Simulation summary

## cubic perovskite barium ruthenate (110) surface
DFT-r2SCAN results
γ_surf: 1.17 J/m²

## KGeNbO₅ (100) surface in No. 14, alt. termination
DFT-r2SCAN results
γ_surf: 0.76 J/m²

## Sc₂SbTe (101̄1) surface in No. 194
r2SCAN+rVV10 results
γ_surf: 0.99 J/m²

## Pd₂H₃ (101) surface in No. 43
DFT-r2SCAN results
remark: perhaps lowered by a distortion
γ_surf: 0.52 J/m²

## InAl₂BiSb₂ (001) surface in No. 44
r2SCAN+rVV10 results
remark: may be polar
γ_surf: 0.80 J/m²

## Cs₃TaSb₈ (100) surface in No. 5
r2SCAN+rVV10 results
γ_surf: 0.17 J/m²

## CdIn₂SiTe₄ (110) surface in No. 121
DFT-r2SCAN results
remark: may be polar
γ_surf: 0.32 J/m²

## RaPb in Cmcm, (010) surface
DFT-r2SCAN results
γ_surf: 0.25 J/m²